Computed values

Li8USe6 [R-3] | r2SCAN shifted to the HSE06 gap | E_onset (direct absorption, α = 1/μm): 2.88 eV | calculated onset–gap separation (E_onset − E_gap): 0.16 eV | E_onset (direct absorption, α = 10/μm): 3.99 eV | direct absorption coefficient at 589 nm: 0.00 per μm | ideal solar cell efficiency for a 0.5 μm thick absorber with direct absorption only: 2.4 %
C₈H₁₆N₂O₄ [P2₁/c] | r2SCAN+rVV10 shifted to the HSE06 gap | E_onset (direct absorption, α = 1/μm): 6.37 eV | calculated onset–gap separation (E_onset − E_gap): 0.01 eV | E_onset (direct absorption, α = 10/μm): 6.41 eV | direct absorption coefficient at 589 nm: 0.00 per μm | ideal solar cell efficiency for a 0.5 μm thick absorber with direct absorption only: 0.0 %
VP4O12 [C2/c] | r2SCAN+U shifted to the HSE06 gap | E_onset (direct absorption, α = 1/μm): 2.85 eV | calculated onset–gap separation (E_onset − E_gap): 0.10 eV | E_onset (direct absorption, α = 10/μm): 3.39 eV | direct absorption coefficient at 589 nm: 0.00 per μm | ideal solar cell efficiency for a 0.5 μm thick absorber with direct absorption only: 6.2 %
AlTeBr [C2/m] | r2SCAN+rVV10 shifted to the HSE06 gap | E_onset (direct absorption, α = 1/μm): 3.66 eV | calculated onset–gap separation (E_onset − E_gap): 0.75 eV | E_onset (direct absorption, α = 10/μm): 3.87 eV | direct absorption coefficient at 589 nm: 0.00 per μm | ideal solar cell efficiency for a 0.5 μm thick absorber with direct absorption only: 1.1 %